- Rh<sub>2</sub>PdGa<sub>3</sub> (P4/mmm, tetragonal): r²SCAN NN Rh–Ga separation 2.60 angstrom, NN Pd–Ga separation 2.69 angstrom
- Ho<sub>7</sub>PtI<sub>12</sub> (R-3, rhombohedral): r2SCAN+rVV10 NN Ho–Pt separation 2.68 angstrom, NN Ho–I separation 3.04 angstrom
- Rb<sub>6</sub>OsF<sub>12</sub> (R-3, rhombohedral): r²SCAN NN Os–F separation 1.89 angstrom, NN Rb–F separation 2.63 angstrom
- C<sub>9</sub>H<sub>10</sub>N<sub>4</sub>O<sub>3</sub> (P-1, triclinic): r2SCAN+rVV10 NN H–N separation 1.03 angstrom, NN C–H separation 1.08 angstrom, NN C–N separation 1.15 angstrom, NN C–O separation 1.23 angstrom
- LiAc2USe6 (R3): r2SCAN+rVV10 NN Li–Se separation 2.64 angstrom, NN U–Se separation 2.72 angstrom, NN Ac–Se separation 3.07 angstrom
- Mn<sub>2</sub>FeB<sub>2</sub> (Cmmm, orthorhombic): r²SCAN minimum B–B interatomic distance 1.77 angstrom, NN Fe–B separation 2.17 angstrom, NN Mn–B separation 2.17 angstrom
- SrIr<sub>2</sub>PdGa<sub>4</sub> (R-3m, rhombohedral): r²SCAN NN Ir–Ga separation 2.56 angstrom, NN Pd–Ga separation 2.59 angstrom, NN Sr–Ga separation 3.19 angstrom
- Tl<sub>2</sub>HCl<sub>3</sub> (P-1, triclinic): r2SCAN+rVV10 NN H–Cl separation 1.40 angstrom, NN Tl–Cl separation 3.00 angstrom
- La<sub>5</sub>AgAl<sub>4</sub> (P4/mmm, tetragonal): r²SCAN NN La–Al separation 3.27 angstrom, NN La–Ag separation 3.35 angstrom
- KHfON (Pca2<sub>1</sub>, orthorhombic): r²SCAN NN Hf–O separation 1.91 angstrom, NN Hf–N separation 2.06 angstrom, NN K–O separation 2.65 angstrom
- Sr<sub>5</sub>Ag<sub>2</sub>F<sub>12</sub> (C2/m, monoclinic): r²SCAN NN Sr–F separation 2.34 angstrom, NN Ag–F separation 2.39 angstrom
- Cs<sub>2</sub>K<sub>2</sub>OBr<sub>2</sub> (I4/mmm, tetragonal): r2SCAN+rVV10 NN K–O separation 2.62 angstrom, NN Cs–O separation 2.75 angstrom, NN K–Br separation 3.47 angstrom